Computed values

## LuInO2F2 in Pc
r2SCAN+D4 results
highest Γ-point phonon frequency of the simulation cell: 635.3 1/cm

## KMg₄Sb₃ in R3̄m, rhombohedral
LAK results
hole effective mass m_h* harmonically averaged over directions: 0.328 m_e

## orthorhombic LaYO3 in Pnma, -2.4% biaxial strain in the (001) plane
DD-r2SCANH results
computed lowest direct bandgap: 7.258 eV

## SrCa₃Rh₄Sn₄ in I4mm, tetragonal
MS0 results
computed band gap: 0.00 eV

## CrB₄ in Immm, orthorhombic, [100] axis strained uniaxially by -0.8%
r2SCAN results
computed band gap: 0.00 eV

## K₂Al₂Se₃S in P1, triclinic
PET-MAD-S 1.6 (machine-learned potential) results
volume per atom: 33.3 Å³ per atom

## V₂WIn in P4/mmm, tetragonal
HISS results
bulk modulus: 163 GPa

## LaScNi₂Sn₂ in P3̄m1, trigonal, at a pressure of 2 GPa
HSE06 results
electronic density of states near the Fermi level (within about 0.2 eV): 0.308 states/eV per atom

## Cu₂InBTe₂Se₂ in P1, triclinic
PBEsol results
volume per atom: 22.5 Å³ per atom

## SnSi7C8 in P-4m2
PET-OMAD-S+D3(BJ) (machine-learned potential) results
ΔE_f: -0.14 eV/atom

## TiTaGaC in P3̄m1, trigonal, using the HfTaGaC cell parameters
SCAN results
electronic density of states near the Fermi level (within about 0.2 eV): 0.319 states/eV per atom

## WRu2Ni in I4/mmm, on the lattice of WCo2Ni
LDA results
electronic density of states near the Fermi level (within about 0.2 eV): 0.810 states/eV per atom
⟨v_F⟩: 5.011 10⁵ m/s
largest atomic spin magnetic moment: 0.000 Bohr magnetons

## SrIrGe2 in R-3m
PBEsol results
volume per atom: 20.7 Å³ per atom

## PbSn in R3̄m, rhombohedral
PET-OMat-S (machine-learned potential) results
volume per atom: 40.2 Å³ per atom

## MoNi₂ in Fd3̄m, cubic, using the NbNi₂ cell parameters
PET-OMat-S (machine-learned potential) results
remark: without LO-TO splitting
highest Γ-point phonon frequency: 375 1/cm

## Si₂S₃ in R3̄m, rhombohedral, using the Ge₂S₃ cell parameters
r2SCAN+rVV10 results
remark: without LO-TO splitting
highest Γ-point phonon frequency: 445 1/cm

## BaWO3 in Pm-3m
r2SCAN results
volume per atom: 13.2 Å³ per atom

## Cs₂AuCdI in P4/nmm, tetragonal, at a pressure of 4 GPa
PET-OMat-S (machine-learned potential) results
volume per atom: 35.9 Å³ per atom

## Cu₃TaS₂Te₂ in Cmm2, orthorhombic, [010] axis strained uniaxially by +3%
PBEsol results
ε(0): 8.5

## ordered Sr₀.₂₅Ca₀.₇₅O in Pm3̄m, cubic, +3% biaxial strain parallel to (001)
r2SCAN+D3(BJ)-ATM results
remark: without LO-TO splitting
highest Γ-point phonon frequency: 432 1/cm

## KNa2BP2 in I4/mmm
r2SCAN results
remark: doubtful
electron effective mass m*: 0.51 m_e

## LiSrSb in P6̄m2, hexagonal
r2SCAN results
electron effective mass m*: 0.61 m_e

## LaYPtPd in F4̄3m, cubic
PET-OMat-S (machine-learned potential) results
longitudinal wave speed c_L in a polycrystal: 3.421 km/s
speed of sound (shear waves, polycrystal): 1.377 km/s
elastic Debye temperature θ_D: 162.6 K

## BeHgS₂ in Cm, monoclinic, +1.5% biaxial strain parallel to (001)
PBEsol results
energy difference ΔE with respect to the unstrained lattice: 2.750 meV per atom
avg. in-plane stress (+ = tension): 1.535 GPa